DFT results

Calculations on the (10-10) facet of Al2NbRu4Ti (No. 166) (thickness t = 3.7 Å) with r2SCAN yield a density of states N(E) averaged over approximately E_F ± 0.2 eV of 0.809 states/eV per atom.

Calculations on the (110) facet of B2 AgSc (No. 221) (thickness t = 7.2 Å) with PBE yield a density of states N(E) averaged over approximately E_F ± 0.2 eV of 1.173 states/eV per atom.

Calculations on the (0001) facet of Cu3Ga (No. 194) (thickness t = 8.5 Å) with r2SCAN yield a density of states N(E) averaged over approximately E_F ± 0.2 eV of 0.335 states/eV per atom.

Calculations on the (110) facet of ordered Ta0.5Nb0.5Ru (No. 123) (thickness t = 8.6 Å) with r2SCAN yield a density of states N(E) averaged over approximately E_F ± 0.2 eV of 0.879 states/eV per atom.

Calculations on Si2TaTi (No. 71) with PBEsol yield a density of states N(E) averaged over approximately E_F ± 0.2 eV of 0.480 states/eV per atom.

Calculations on the (001) facet of rock-salt indium nitride (No. 225) (thickness t = 9.3 Å) with PBE (remark: doubtful) yield a density of states N(E) averaged over approximately E_F ± 0.2 eV of 0.059 states/eV per atom.

With PBE, we obtain for the (11-20) facet of Be2NbSi2Y (No. 164) (thickness t = 7.5 Å) a density of states N(E) averaged over approximately E_F ± 0.2 eV of 0.530 states/eV per atom.

With vdW-DF-cx, we obtain for the (11-20) surface of AuAlTe2 (R3m) (6.7 Å film) a density of states N(E) averaged over approximately E_F ± 0.2 eV of 0.288 states/eV per atom.